formula	case	method	remark	result
•Ga≡As3 defect near the Al2O3/In0.5Ga0.5As(110) interface	0.8 Å into the In0.5Ga0.5As from interface 2, the lower (110) face of In0.5Ga0.5As against Al2O3, total charge 0, reaction: Ga-H → H in one of that atom's back bonds	HISS + transition-state theory with a kT/h prefactor	one path at one site in one model; the bonds that change differ from those named; not checked against measurements	lg(kf/s⁻¹), ZPE-corrected, at 125 °C -7.6; lg(kf/s⁻¹), ZPE-corrected, at 400 °C 1.0; log10(k_rev/s⁻¹) with zero-point energy correction at 125 °C 7.2; log10(k_rev/s⁻¹) with zero-point energy correction at 400 °C 9.8
an N vacancy near the interface of Al2O3 on GaN(0001)	6.1 Å into the GaN from interface 2, the N face, (000-1), of GaN against Al2O3, total charge +2, reaction: H in the N vacancy → the vacancy + H on a nearby anion	r2SCAN + transition-state theory with a kT/h prefactor	one path at one site in one model; not checked against measurements	lg(kf/s⁻¹), ZPE-corrected, at 125 °C -16.2; lg(kf/s⁻¹), ZPE-corrected, at 400 °C -4.1
a Si dangling bond (backed by two Si and one O) near the interface of HfO2 on Si(001)	0.6 Å into the Si from interface 2, the lower (001) face of Si against HfO2, total charge 0, reaction: Si-H + HF → Si-F + H2	r2SCAN + transition-state theory with a kT/h prefactor	one path at one site in one model; not checked against measurements	lg(kf/s⁻¹), ZPE-corrected, at 125 °C -0.3; lg(kf/s⁻¹), ZPE-corrected, at 400 °C 5.4; log10(k_rev/s⁻¹) with zero-point energy correction at 125 °C -17.2; log10(k_rev/s⁻¹) with zero-point energy correction at 400 °C -4.7
near-interface Si dangling bond with three C back-bonds at SiO2/4H-SiC(1-100)	0.2 Å into the 4H-SiC from interface 1, total charge 0, reaction: Si• + H2O → Si-OH + H	r2SCAN + transition-state theory with a kT/h prefactor	one path at one site in one model; not checked against measurements	lg(kf/s⁻¹), ZPE-corrected, at 125 °C 2.3; lg(kf/s⁻¹), ZPE-corrected, at 400 °C 6.9
a regular Hf-O bond near the interface of HfSiO4 on Si(001)	1.4 Å into the amorphous HfSiO4 from interface 1, the upper (001) face of Si against HfSiO4, total charge 0, reaction: Hf-O + H2 → Hf-H + H-O	r2SCAN + transition-state theory with a kT/h prefactor	one path at one site in one model; not checked against measurements	lg(kf/s⁻¹), ZPE-corrected, at 125 °C -20.9; lg(kf/s⁻¹), ZPE-corrected, at 400 °C -6.9; log10(k_rev/s⁻¹) with zero-point energy correction at 125 °C 10.2; log10(k_rev/s⁻¹) with zero-point energy correction at 400 °C 11.6
a regular Si-Si bond near the interface of SiO2 on Si0.5Ge0.5(001) strained to Si	1.6 Å into the Si0.5Ge0.5 from interface 1, total charge 0, reaction: Si-Si + HCl → Si-Cl + H-Si	HISS + transition-state theory with a kT/h prefactor	one path at one site in one model; more than one step, with one saddle converged; not checked against measurements	lg(kf/s⁻¹), ZPE-corrected, at 125 °C -6.3; lg(kf/s⁻¹), ZPE-corrected, at 400 °C 1.8; log10(k_rev/s⁻¹) with zero-point energy correction at 125 °C 0.3; log10(k_rev/s⁻¹) with zero-point energy correction at 400 °C 5.7
germanium dangling bond with three silicon neighbors near the interface between SiO2 and relaxed Si0.75Ge0.25(001)	0.5 Å into the Si0.75Ge0.25 from interface 2, total charge 0, reaction: Ge• + H2O → Ge-OH + H	r2SCAN+rVV10 + transition-state theory with a kT/h prefactor	one path at one site in one model; the released atom ends up bonded, not free; the reactants have a lower arrangement; not checked against measurements	lg(kf/s⁻¹), ZPE-corrected, at 125 °C 3.6; lg(kf/s⁻¹), ZPE-corrected, at 400 °C 7.6
oxygen monovacancy in the near-interface region of HfO2/SiO2 on (001) Si0.75Ge0.25 under Si-matched in-plane strain	0.7 Å into the amorphous SiO2 from interface 1, the upper (001) face of Si0.75Ge0.25 against SiO2, total charge 0, reaction: Si-Si + H2O → Si-OH + H-Si	r2SCAN+rVV10 + transition-state theory with a kT/h prefactor	one path at one site in one model; not checked against measurements	lg(kf/s⁻¹), ZPE-corrected, at 125 °C 5.4; lg(kf/s⁻¹), ZPE-corrected, at 400 °C 8.7; log10(k_rev/s⁻¹) with zero-point energy correction at 125 °C -14.0; log10(k_rev/s⁻¹) with zero-point energy correction at 400 °C -2.7
singly coordinated O bonded to one Hf near the a-HfO2/monolayer WSe2 interface	1.2 Å into the amorphous HfO2 from interface 1, total charge 0, reaction: O-H → bare O + H on a nearby anion	HISS + transition-state theory with a kT/h prefactor	one path at one site in one model; not checked against measurements	lg(kf/s⁻¹), ZPE-corrected, at 125 °C -10.0; lg(kf/s⁻¹), ZPE-corrected, at 400 °C -0.4
Ge dangling bond with two Ge and one O back bonds near the Ge(001)/Al2O3 interface	0.9 Å into the Ge from interface 1, the upper (001) face of Ge against Al2O3, total charge 0, reaction: Ge• + HCl → Ge-Cl + H	LC-ωPBE + transition-state theory with a kT/h prefactor	one path at one site in one model; the released atom ends up bonded, not free; not checked against measurements	lg(kf/s⁻¹), ZPE-corrected, at 125 °C 9.6; lg(kf/s⁻¹), ZPE-corrected, at 400 °C 11.2; log10(k_rev/s⁻¹) with zero-point energy correction at 125 °C -2.2; log10(k_rev/s⁻¹) with zero-point energy correction at 400 °C 4.2
Si dangling bond with two Si and one O back bonds near the Si(001)/Al2O3 interface	0.6 Å into the Si from interface 2, the lower (001) face of Si against Al2O3, total charge 0, reaction: Si-H + H′2 → Si-H′ + HH′	RPBE + transition-state theory with a kT/h prefactor	one path at one site in one model; the same calculation in HSE06 missed its lab check	lg(kf/s⁻¹), ZPE-corrected, at 125 °C -9.2; lg(kf/s⁻¹), ZPE-corrected, at 400 °C 0.1; log10(k_rev/s⁻¹) with zero-point energy correction at 125 °C -9.5; log10(k_rev/s⁻¹) with zero-point energy correction at 400 °C -0.1
ordinary Zr-O bond near the o-phase Hf0.5Zr0.5O2(100)/a-SiO2 interface	0.6 Å into the orthorhombic Hf0.5Zr0.5O2 from interface 1, total charge 0, reaction: Zr-O + H2 → Zr-H + H-O	HISS + transition-state theory with a kT/h prefactor	one path at one site in one model; not checked against measurements	lg(kf/s⁻¹), ZPE-corrected, at 125 °C -7.9; lg(kf/s⁻¹), ZPE-corrected, at 400 °C 0.8; log10(k_rev/s⁻¹) with zero-point energy correction at 125 °C 2.2; log10(k_rev/s⁻¹) with zero-point energy correction at 400 °C 6.8
O vacancy near the amorphous Al2O3/amorphous SiO2 interface	0.5 Å into the amorphous Al2O3 from interface 2, total charge +1, reaction: H in the O vacancy → the vacancy + H on a nearby anion	HSE06 + transition-state theory with a kT/h prefactor	one path at one site in one model; not checked against measurements	lg(kf/s⁻¹), ZPE-corrected, at 125 °C -15.6; lg(kf/s⁻¹), ZPE-corrected, at 400 °C -3.7; log10(k_rev/s⁻¹) with zero-point energy correction at 125 °C -1.9; log10(k_rev/s⁻¹) with zero-point energy correction at 400 °C 4.4
•Ga≡N3 defect near the Al2O3/Al0.25Ga0.75N(0001) interface	0.9 Å into the Al0.25Ga0.75N from interface 1, the Ga face, (0001), of Al0.25Ga0.75N against Al2O3, total charge 0, reaction: Ga-H → bare Ga + H on a nearby anion	HISS + transition-state theory with a kT/h prefactor	one path at one site in one model; not checked against measurements	lg(kf/s⁻¹), ZPE-corrected, at 125 °C -20.6; lg(kf/s⁻¹), ZPE-corrected, at 400 °C -6.7; log10(k_rev/s⁻¹) with zero-point energy correction at 125 °C 3.9; log10(k_rev/s⁻¹) with zero-point energy correction at 400 °C 7.8
O vacancy near the Al2O3/In-terminated InP(001) interface	0.1 Å into the amorphous Al2O3 from interface 1, the upper cation-terminated (001) face of InP against Al2O3, total charge +2, reaction: H in the O vacancy + H on a nearby anion → the vacancy + H2	r2SCAN + transition-state theory with a kT/h prefactor	one path at one site in one model; the reactants have a lower arrangement; not checked against measurements	lg(kf/s⁻¹), ZPE-corrected, at 125 °C -15.3; lg(kf/s⁻¹), ZPE-corrected, at 400 °C -3.5
O vacancy defect near the interface of an amorphous Al2O3 film with a β-Ga2O3(-201) substrate	1.4 Å into the amorphous Al2O3 from interface 1, total charge +2, reaction: H in the O vacancy + H on a nearby anion → the vacancy + H2	HISS + transition-state theory with a kT/h prefactor	one path at one site in one model; not checked against measurements	lg(kf/s⁻¹), ZPE-corrected, at 125 °C -1.7; lg(kf/s⁻¹), ZPE-corrected, at 400 °C 4.5; log10(k_rev/s⁻¹) with zero-point energy correction at 125 °C 6.9; log10(k_rev/s⁻¹) with zero-point energy correction at 400 °C 9.6